DFT results

Compound, Symmetry, System, experiment, Method, Remark, Electron affinity [eV]
(1 0 1)-oriented tetragonal Ca₄SiGe surface, P4/mmm, 16.4 Å thick film, -, RPBE, -, 2.09
tetragonal PbSnO₂, P4mm, "2D form, 1 ML", -, rev-vdW-DF2, doubtful, 2.12
(1 0 0)-oriented tetragonal LaCuOS surface, P4/nmm, 7.9 Å thick film, -, DFT (PBEsol), -, 2.39
(1 0 0)-oriented tetragonal YTaO₄ surface, I4̄m2, 6.0 Å thick film, -, DFT (PBEsol), -, 3.94
TiGeO4, Cmmm, "(010) surface, 9.6 Å film", -, WC, -, 6.71
CuInSSe, P3m1, "(11-20) surface, 8.0 Å film", -, DFT (PBEsol), -, 4.57
NiNbO4, P2/c, "(010) surface, 10.9 Å film", -, r2SCAN+rVV10, -, 7.90
wurtzite AlP, P63mc, "(10-10) surface, 10.1 Å film", -, AM05, -, 3.84
rhombohedral Ga₂TeSe, R3m, "2D form, 4 ML", -, PBE+D3(BJ), doubtful, 3.87
(1 1 0)-oriented AlSb surface, -, 13.1 Å thick film, "electron affinity = 3.65 eV (single crystal, (110) face, photoelectric threshold minus gap)", PBE+D4, -, 4.28
monoclinic BiSbSeTe₂, Pm, "2D form, 1 ML", -, HSE06@PBE, doubtful, 4.26
SiO2, I-4, "(110) surface, 18.8 Å film", SiO2 (amorphous): electron affinity = 0.9 eV (298 K), PBE+D3(BJ), -, 4.35
(112̄0)-oriented rhombohedral KScO₂ surface, R3̄m, 8.0 Å thick film, -, HSE06 hybrid DFT, -, 1.08
rhombohedral InGaSe₂, R3m, "2D form, 3 ML", -, SCAN, doubtful, 4.29
(0 1 0)-oriented orthorhombic InBr surface, Cmcm, 18.1 Å thick film, -, HSE06 hybrid DFT, -, 3.05
GaAlO3, R3c, "(11-20) surface, 4.9 Å film", -, DFT (PBE), -, 4.84